{"compound": "Mg2Hf2Pt3", "space_group": "R-3m", "system": "(10-11) surface, 7.8 Å film", "method": "HSE06", "vacuum work function [eV]": 3.17}
{"compound": "TiPdNiGa(110) surface", "space_group": "F-43m, No. 216", "system": "6.4 Å film", "method": "r2SCAN", "vacuum work function [eV]": 4.26}
{"compound": "Nb5In2(100) surface", "space_group": "C2/m, No. 12", "system": "9.9 Å film", "method": "HISS", "vacuum work function [eV]": 3.70}
{"compound": "Ti2TaGe2(100) surface", "space_group": "P4/mbm, No. 127", "system": "10.2 Å film", "method": "HSE03+SOC", "vacuum work function [eV]": 4.17}
{"compound": "CaPb(110) surface", "space_group": "P4/mmm, No. 123", "system": "12.6 Å film", "method": "LDA", "vacuum work function [eV]": 3.50}
{"compound": "YTi2Co2(100) surface", "space_group": "I4/mmm, No. 139", "system": "8.2 Å film", "method": "HSE06", "vacuum work function [eV]": 3.63}
{"compound": "NbRh", "system": "(101)-oriented slab, about 11 Å thick, with V for the outermost Nb", "method": "HSEsol", "remark": "doubtful: the cells may differ in a second way, such as a distortion that only some of them made, so their differences needn't come from the stated change", "vacuum work function [eV]": 4.28}
{"compound": "Gd2B3C2(010) surface", "space_group": "Cmmm, No. 65", "system": "13.6 Å film", "method": "PBEsol+SOC", "vacuum work function [eV]": 5.34}
{"compound": "MgYPt2", "system": "(110) film, about 7 Å thick", "method": "PBEsol", "vacuum work function [eV]": 3.86}
{"compound": "Nb2Cu(100) surface", "space_group": "P4/nmm, No. 129", "system": "8.1 Å film", "method": "HSE06", "vacuum work function [eV]": 3.52}
{"compound": "simple cubic polonium(311) surface", "system": "7.0 Å film", "method": "r2SCAN", "vacuum work function [eV]": 4.75}
{"compound": "ZrAgZn2(110) surface", "space_group": "Fm-3m, No. 225", "system": "11.3 Å film", "method": "r2SCAN", "vacuum work function [eV]": 4.30}
{"compound": "Y4CS3(100) surface", "space_group": "I4/mmm, No. 139", "system": "5.4 Å film", "method": "r2SCAN+D3(BJ)", "vacuum work function [eV]": 2.42}
{"compound": "Pd2AsTe", "system": "(11-20) film, about 8 Å thick", "method": "r2SCAN", "vacuum work function [eV]": 4.89}
{"compound": "ZrRhCuIn(110) surface", "space_group": "F-43m, No. 216", "system": "11.3 Å film", "method": "PBEsol", "vacuum work function [eV]": 4.09}
{"compound": "In3Se4(110) surface", "space_group": "C2/m, No. 12", "system": "11.4 Å film", "method": "LDA", "vacuum work function [eV]": 4.68}
{"compound": "ruthenium(0001) surface", "space_group": "R-3m, No. 166", "system": "10.7 Å film", "method": "rev-vdW-DF2", "vacuum work function [eV]": 5.23, "experiment": "Ru (P63/mmc): work function 5.52 eV (single crystal, (0001) face, photoemission)"}
{"compound": "Ca3RhSn3(001) surface", "space_group": "C2/m, No. 12", "system": "14.2 Å film", "method": "r2SCAN", "vacuum work function [eV]": 3.67}
{"compound": "Hf4CuGa(101) surface", "space_group": "P4/mcc, No. 124", "system": "6.1 Å film", "method": "r2SCAN", "vacuum work function [eV]": 3.75}
{"compound": "MoNi3(10-10) surface", "space_group": "P63/mmc, No. 194", "system": "4.3 Å film", "method": "HSE06", "vacuum work function [eV]": 4.86}
{"compound": "Co4Ni5", "space_group": "I4/mmm", "system": "(100) surface, 14.7 Å film", "method": "r2SCAN", "vacuum work function [eV]": 4.52}
{"compound": "titanium monoselenide", "system": "(11-20)-oriented slab, about 8 Å thick, with Te for the outermost Se", "method": "PBEsol", "vacuum work function [eV]": 4.09}
{"compound": "Ti4CrGe3(101) surface", "space_group": "I4/mcm, No. 140", "system": "6.6 Å film", "method": "PBEsol", "remark": "doubtful", "vacuum work function [eV]": 3.93}
{"compound": "iridium trioxide(11-20) surface", "space_group": "R-3c, No. 167", "system": "9.6 Å film", "method": "PBEsol", "vacuum work function [eV]": 6.56}
{"compound": "CoCu2Al4", "system": "(100)-oriented slab, about 12 Å thick (on the ordered crystal's own axes), with In for the outermost Al", "method": "HSEsol", "vacuum work function [eV]": 4.04}
{"compound": "ordered Ba0.5Sr0.5PtGa(11-20) surface", "space_group": "P-3m1, No. 164", "system": "6.5 Å film", "method": "HSE06", "vacuum work function [eV]": 2.93}
{"compound": "Sc3Zr2Co2", "space_group": "C2/m", "system": "(001) surface, 7.4 Å film", "method": "r2SCAN", "vacuum work function [eV]": 2.66}
{"compound": "FePt3Cu2", "space_group": "Cmmm", "system": "(010) surface, 5.8 Å film", "method": "PBEsol", "vacuum work function [eV]": 5.23}
{"compound": "Au4InSn2(010) surface", "space_group": "Pbam, No. 55", "system": "10.4 Å film", "method": "HSE06", "vacuum work function [eV]": 4.45}
{"compound": "Sr2ZnGa2(010) surface", "space_group": "C2/m, No. 12", "system": "7.1 Å film", "method": "HSE12", "vacuum work function [eV]": 3.31}
{"compound": "MgScPd4Sn2(11-20) surface", "space_group": "R-3m, No. 166", "system": "9.1 Å film", "method": "HSE06", "vacuum work function [eV]": 4.06}
{"compound": "Nb2Ru3In(110) surface", "space_group": "P4/mmm, No. 123", "system": "6.7 Å film", "method": "PBEsol", "vacuum work function [eV]": 4.65}